[DFT (r2SCAN)] an extra Si atom in amorphous Zr41Si11N48, relaxed from the largest voids, mean over sites (remark: this method missed its lab check; a learned potential made the glass; the glass settled further at some sites; a lower path may be missing; single hops understate the barrier to diffusion): smallest single-jump activation barrier = 0.86 eV, solution energy at the easiest hop's saddle against bulk Si = 1.32 eV
[RPBE on r2SCAN geometries] an extra Be atom in amorphous Ru50Ta50, relaxed from the largest voids, mean over sites (remark: the same calculation in r2SCAN missed its lab check; a learned potential made the glass; single hops understate the barrier to diffusion): smallest single-jump activation barrier = 1.17 eV
[DFT (r2SCAN)] niobium interstitial in amorphous Mo2C, largest-void insertion with ionic relaxation, mean of the per-site values (remark: this method missed its lab check; a learned potential made the glass; single hops understate the barrier to diffusion): smallest single-jump activation barrier = 2.60 eV, solution energy at the easiest hop's saddle against bulk Nb = 3.10 eV
[PBEsol on r2SCAN geometries] an extra Pt atom in amorphous Ti42Si8N50, relaxed from the largest voids, mean over sites (remark: the same calculation in r2SCAN missed its lab check; a learned potential made the glass; the glass settled further at some sites; single hops understate the barrier to diffusion): smallest single-jump activation barrier = 1.64 eV, solution energy at the easiest hop's saddle against bulk Pt = 1.14 eV